{"compound": "ZrTe₂", "system": "two-dimensional crystal", "method": "MS2", "work function φ [eV]": 4.99}
{"compound": "TiWS₂Se₂", "system": "two-dimensional crystal", "method": "PBE", "work function φ [eV]": 5.64}
{"compound": "VPtS₂Se₂", "system": "two-dimensional crystal, lattice fixed to that of SnPtS₂Se₂", "method": "PBE", "work function φ [eV]": 5.74}
{"compound": "CrTe2", "system": "sheet, -0.8% uniaxial strain along a shortest lattice vector", "method": "LDA", "work function φ [eV]": 5.30}
{"compound": "NbW₂S₆", "system": "two-dimensional crystal", "method": "PBE", "work function φ [eV]": 5.77}
{"compound": "NbMoSe₄", "system": "two-dimensional crystal", "method": "r2SCAN", "work function φ [eV]": 5.66}
{"compound": "PdTa2S4Se2", "system": "sheet, +2% biaxial strain in its plane", "method": "PBE", "work function φ [eV]": 5.50}
{"compound": "Hf₂TaS₂Se₄", "system": "two-dimensional crystal, +1.5% in-plane biaxial strain", "method": "r2SCAN", "work function φ [eV]": 5.05}
{"compound": "TiSnSe₂Te₂", "system": "two-dimensional crystal", "method": "r2SCAN", "remark": "doubtful", "work function φ [eV]": 5.53}
{"compound": "Cr₃CoS₄Br₄", "system": "two-dimensional crystal", "method": "PBEsol", "work function φ [eV]": 5.72}
{"compound": "Cr₂PbGeI₂", "system": "two-dimensional crystal, +1.5% in-plane biaxial strain", "method": "PBEsol", "remark": "doubtful", "work function φ [eV]": 4.58}
{"compound": "MoReS₄", "system": "two-dimensional crystal", "method": "LDA", "work function φ [eV]": 4.63}
{"compound": "NbS₂", "system": "two-dimensional crystal", "method": "PBE", "work function φ [eV]": 6.05}
{"compound": "TaSeS", "system": "two-dimensional crystal", "method": "PBEsol", "remark": "doubtful", "work function φ [eV]": 5.53}
{"compound": "HfTaSe₂Te₂", "system": "two-dimensional crystal", "method": "PBE", "remark": "doubtful", "work function φ [eV]": 4.67}
{"compound": "ZrSnSe₃Te", "system": "two-dimensional crystal", "method": "PBE+SOC", "remark": "doubtful", "work function φ [eV]": 5.35}